Computed values

We ran r2SCAN+U on Au₄MoO₅ (I4̄) and found that its bulk modulus is 20 GPa.

We ran r²SCAN on Ti₃C₂Sb₂ (R3̄m) and found that its bulk modulus is 66 GPa.

When RbHf₃N₄ (P6₃mc) is calculated with PBEsol, the bulk modulus is 157 GPa.

We ran r2SCAN+rVV10 on PbHg₁₀TcTe₄S₈ (P1) and found that its bulk modulus is 30 GPa.

We ran r²SCAN on CsPd₄S₂ (Cmmm) and found that its bulk modulus is 54 GPa.

We ran r²SCAN on Rb7Bi4Hf3TaO18 (Pm) and found that its bulk modulus is 47 GPa.

We ran r²SCAN on AcTeBr (Pnma) and found that its bulk modulus is 28 GPa.

We ran LDA on CoNi4Zn4Ge2 (Immm) and found that its bulk modulus is 177 GPa.

We ran r²SCAN on Nb₄Os₄SnSb₃ (P4̄3m) and found that its bulk modulus is 193 GPa.

When ScMn₃₁Si₈B₁₂ (Pm) is calculated with r²SCAN, the bulk modulus is 155 GPa.

We ran r²SCAN on Hf₅NbC₆ (P3₁12) and found that its bulk modulus is 258 GPa.

When HfTiN (Pmn21) is calculated with r²SCAN, the bulk modulus is 202 GPa.